Computed values

r2SCAN+rVV10 predicts that polar orthorhombic (Pca21) Hf0.5Zr0.5O2 with La on 12.5% of the cation sites and compensating vacancies on 3.12% of the O sites (stress-free, one quasi-random Hf14Zr14La4O62 cell) has an effective coordination number of O of 3.2 and an average bond distance of O to its bonded neighbors of 2.144 Å. r2SCAN+rVV10 predicts that antipolar orthorhombic (Pbca) HfO2 with Al on 6.25% of the cation sites and Nb on 6.25% of the cation sites (stress-free, one quasi-random Hf28Al2Nb2O64 cell) has an effective coordination number of O of 3.4 and an average bond distance of O to its bonded neighbors of 2.111 Å. r2SCAN+rVV10 predicts that Sn-doped tetragonal Hf$_{0.5}$Zr$_{0.5}$O$_2$ (P42/nmc) with 6.25% of the cation sites substituted (on a (001) polar-phase template at 0% epitaxial strain, in its own energetically favored orientation, one Hf$_{15}$Zr$_{15}$Sn$_2$O$_{64}$ quasirandom configuration) has an effective coordination number of O of 3.1 and an average bond distance of O to its bonded neighbors of 2.129 Å. r2SCAN+rVV10 predicts that non-polar orthorhombic (Pbcn) HfO2 with La on 3.12% of the cation sites, Gd on 3.12% of the cation sites and compensating vacancies on 1.56% of the O sites (stress-free, one quasi-random Hf30LaGdO63 cell) has an effective coordination number of O of 2.9 and an average bond distance of O to its bonded neighbors of 2.084 Å. r2SCAN+rVV10 gives (Al, V) co-doped monoclinic ZrO$_2$ (P21/c) with 9.38% Al and 9.38% V on the cation sites (no applied stress, one SQS realization with cell contents Zr$_{26}$Al$_3$V$_3$O$_{64}$) an effective coordination number of O of 2.9 and an average bond distance of O to its bonded neighbors of 2.045 Å. r2SCAN+rVV10 predicts that polar orthorhombic (Pca21) Hf0.5Zr0.5O2 with Ti on 12.5% of the cation sites ((111) film at 0% biaxial strain, one quasi-random Hf14Zr14Ti4O64 cell) has an effective coordination number of O of 3.3 and an average bond distance of O to its bonded neighbors of 2.113 Å. r2SCAN+rVV10 predicts that t-Hf$_{0.5}$Zr$_{0.5}$O$_2$:Be (P42/nmc) with 3.12% Be on the cation sublattice and 1.56% charge-compensating V_O on the O sublattice (on a (001) polar-phase template at -2% epitaxial strain, in its own energetically favored orientation, one Zr$_{16}$Hf$_{15}$BeO$_{63}$ quasirandom configuration) has an effective coordination number of O of 3.3 and an average bond distance of O to its bonded neighbors of 2.107 Å. r2SCAN+rVV10 predicts that polar orthorhombic (Pca21) Hf$_{0.5}$Zr$_{0.5}$O$_2$ with Si on 6.25% of the cation sites (on a (001) polar-phase template at -2% epitaxial strain, in its own energetically favored orientation, one Hf$_{15}$Zr$_{15}$Si$_2$O$_{64}$ quasirandom configuration) has an effective coordination number of O of 3.1 and an average bond distance of O to its bonded neighbors of 2.076 Å. r2SCAN+rVV10 gives monoclinic (P21/c) Hf0.5Zr0.5O2 with Sc on 6.25% of the cation sites and compensating vacancies on 1.56% of the O sites (clamped to the polar phase's (001) plane at -1% biaxial strain, in its own lowest orientation, one quasi-random Hf15Zr15Sc2O63 cell) an effective coordination number of O of 3.4 and an average bond distance of O to its bonded neighbors of 2.121 Å. r2SCAN+rVV10 predicts that P21/c Hf$_{0.5}$Zr$_{0.5}$O$_2$ co-doped with 6.25% Y on the cation sublattice and 3.12% F on the anion sublattice (no applied stress, one SQS realization with cell contents Hf$_{15}$Zr$_{15}$Y$_2$O$_{62}$F$_2$) has an effective coordination number of O of 3.4, an average bond distance of O to its bonded neighbors of 2.139 Å, an effective coordination number of F of 2.9 and an average bond distance of F to its bonded neighbors of 2.208 Å. r2SCAN+rVV10 gives Y,Nb-codoped polar orthorhombic HfO$_2$ (Pca2₁) with 6.25% Y and 6.25% Nb on the cation sites ((001) film, equibiaxial strain +2%, one SQS realization, cell contents Hf$_{28}$Y$_2$Nb$_2$O$_{64}$) an effective coordination number of O of 3.3 and an average bond distance of O to its bonded neighbors of 2.139 Å. r2SCAN+rVV10 predicts that t-ZrO$_2$ (space group P42/nmc) co-doped with 12.5% Al and 6.25% Ge on cation sites plus 3.12% compensating V_O per O site (no applied stress, one SQS realization with cell contents Zr$_{26}$Al$_4$Ge$_2$O$_{62}$) (remark: the tetragonal cell is distorted, and is tetragonal only on average) has an effective coordination number of O of 2.9 and an average bond distance of O to its bonded neighbors of 2.058 Å. r2SCAN+rVV10 gives polar orthorhombic (Pca21) Hf0.5Zr0.5O2 with Sb on 18.8% of the cation sites and compensating vacancies on 4.69% of the O sites (stress-free, one quasi-random Hf13Zr13Sb6O61 cell) an effective coordination number of O of 3.2 and an average bond distance of O to its bonded neighbors of 2.128 Å. r2SCAN+rVV10 gives polar o-phase Hf$_{0.5}$Zr$_{0.5}$O$_2$ (Pca2_1) doped with Sc on 6.25% of cation sites, with 1.56% of the O sites vacant for charge compensation and a further 1.56% vacant uncompensated (no applied stress, one SQS realization with cell contents Hf$_{15}$Zr$_{15}$Sc$_2$O$_{62}$) an effective coordination number of O of 3.4 and an average bond distance of O to its bonded neighbors of 2.133 Å. r2SCAN+rVV10 gives strontium-doped Hf$_{0.5}$Zr$_{0.5}$O$_2$, antipolar orthorhombic phase (Pbca), 9.38% of cation sites doped, 4.69% of oxygen sites vacant as compensation (no applied stress, one SQS realization with cell contents Zr$_{15}$Hf$_{14}$Sr$_3$O$_{61}$) an effective coordination number of O of 3.2 and an average bond distance of O to its bonded neighbors of 2.132 Å. r2SCAN+rVV10 predicts that Pca2_1 Hf$_{0.5}$Zr$_{0.5}$O$_2$:Si with 6.25% Si on the cation sublattice and 1.56% uncompensated O vacancies on the O sublattice (no applied stress, one SQS realization with cell contents Hf$_{15}$Zr$_{15}$Si$_2$O$_{63}$) has an effective coordination number of O of 3.1 and an average bond distance of O to its bonded neighbors of 2.086 Å. r2SCAN+rVV10 gives polar orthorhombic (Pca21) Hf0.5Zr0.5O2 with Er on 18.8% of the cation sites and compensating vacancies on 4.69% of the O sites (stress-free, one quasi-random Hf13Zr13Er6O61 cell) (remark: the polar phase is strongly distorted; a more distorted form of the stress-free polar phase is lower) an effective coordination number of O of 3.4 and an average bond distance of O to its bonded neighbors of 2.150 Å. r2SCAN+rVV10 gives monoclinic (P21/c) Hf0.5Zr0.5O2 with Ce on 3.12% of the cation sites (stress-free, one quasi-random Zr16Hf15CeO64 cell) an effective coordination number of O of 3.4 and an average bond distance of O to its bonded neighbors of 2.139 Å. r2SCAN+rVV10 predicts that wurtzite-type ZnO with sodium substituted on 4.17% and aluminum on 4.17% of the cation sites (no applied stress, one SQS realization with cell contents Zn$_{44}$Na$_2$Al$_2$O$_{48}$) has an effective coordination number of O of 3.9 and an average bond distance of O to its bonded neighbors of 1.957 Å. r2SCAN+rVV10 predicts that oxygen-deficient antipolar Pbca ZrO$_2$ with cation fractions of 6.25% La and 3.12% Si compensated by vacancies at 1.56% of the oxygen positions (no applied stress, one SQS realization with cell contents Zr$_{29}$La$_2$SiO$_{63}$) has an effective coordination number of O of 3.2 and an average bond distance of O to its bonded neighbors of 2.118 Å. r2SCAN+rVV10 predicts that antipolar orthorhombic (Pbca) ZrO2 with In on 12.5% of the cation sites and Ta on 12.5% of the cation sites (stress-free, one quasi-random Zr24In4Ta4O64 cell) has an effective coordination number of O of 3.4 and an average bond distance of O to its bonded neighbors of 2.134 Å. r2SCAN+rVV10 predicts that polar orthorhombic (Pca21) Hf0.5Zr0.5O2 with Y on 12.5% of the cation sites and compensating vacancies on 3.12% of the O sites ((001) film at +2% biaxial strain, one quasi-random Hf14Zr14Y4O62 cell) has an effective coordination number of O of 3.3 and an average bond distance of O to its bonded neighbors of 2.155 Å. r2SCAN+rVV10 gives calcium and molybdenum co-doped tetragonal-phase ZrO$_2$ (P42/nmc), at 3.12% and 3.12% of cation sites, respectively (no applied stress, one SQS realization with cell contents Zr$_{30}$CaMoO$_{64}$) an effective coordination number of O of 3.2 and an average bond distance of O to its bonded neighbors of 2.134 Å. r2SCAN+rVV10 predicts that Er-substituted m-phase Hf$_{0.5}$Zr$_{0.5}$O$_2$ (P21/c) with an Er cation fraction of 6.25% and a compensating O-vacancy fraction of 1.56% (on a (001) polar-phase template at +2% epitaxial strain, in its own energetically favored orientation, one Hf$_{15}$Zr$_{15}$Er$_2$O$_{63}$ quasirandom configuration) has an effective coordination number of O of 3.4 and an average bond distance of O to its bonded neighbors of 2.136 Å.